revTPSS predicts that TiHfO4 [Pmma] has a computed largest energy gap near the Fermi level of 3.852 eV and a computed HOMO-LUMO gap of 3.852 eV. As measured, TiHfO4 (orthorhombic, Pbcn) has an optical gap of 3.42 eV (film, as deposited, indirect allowed transition, XPS Hf:Ti 0.48:0.52, optical absorption).
DFT (PBEsol) gives W2Mo3 [C2/m] a minimum atomic pair distance r_min of 2.716 Å.
DFT (PBE) gives a neutral Sb-site vacancy in ScGe₂SbTe₅ [P3m1] (36-atom cell, from the pure elements) (remark: doubtful: it includes the strain energy of another functional's geometry) an E_form of 0.99 eV.
DFT (PBEsol) predicts that ordered Mg₀.₂Cd₀.₈O [Cm] has a volume of 15.2 A^3/atom.
DFT-LDA gives a neutral Te-on-Se antisite in Cd2Zn2SeTe3 [Pmm2] (32-atom cell, from the pure elements) (remark: doubtful: it includes the strain energy of another functional's geometry) an E_form of 0.17 eV.
DFT (PBE) predicts that CoNi2Cu [P4mm] has an enthalpy of formation of 0.05 eV/atom.
LAK predicts that a 2D sheet of PdSeO₃ (palladium selenite) [P2₁/m] (1 layer) has a conduction band minimum below the vacuum level of 3.99 eV.
PBE+D3(BJ) predicts that a 2D sheet of LuTlAsCl [R3m] (1 layer) (remark: doubtful) has an IP of 4.99 eV.
LAK predicts that PtPd₂NiSiGe₃ [Pm] (remark: doubtful: it includes the strain energy of another functional's geometry) has an enthalpy of formation of -0.28 eV/atom.
r2SCAN meta-GGA predicts that ordered Mg₂Al₀.₅In₀.₅B₆ [Immm] (remark: doubtful: it includes the strain energy of another functional's geometry) has an enthalpy of formation of -0.04 eV/atom.
DFT (PBE) predicts that a film with its surfaces parallel to the (11-20) planes of Bi (bismuth) (about 12 Å thick, with In for the outermost Bi) has a work function φ of 3.75 eV.
PBE+rVV10L predicts that a 2D sheet of Fe₂PBr [P4mm] (2 layers) has a total magnetic moment per atom of 1.15 μB/atom.
DFT (PBE) predicts that the (100) surface of CsZr2As2 [I4/mmm] (6.8 Å film) (remark: doubtful: it includes the strain energy of another functional's geometry) has a surface energy σ of 0.94 J/m2.
DFT (PBE) predicts that Sb substituting for Mo (site 2 of 2) in δ-MoN [P63mc] (1 in 16) has a density of states within about 0.4 eV of the Fermi energy of 0.473 states/eV per atom.
PET-OMat-S+D3(BJ) (machine-learned potential) gives a Ga substitutional on Si in Si₂GeO₆ [C2] (1 in 8) a ΔE_sub of 4.88 eV.
DFT (PBEsol) gives a (100)-oriented CeRh₂P₂ surface [P4/nmm] (6.2 Å film) a density of states within about 0.2 eV of the Fermi energy of 1.421 states/eV per atom.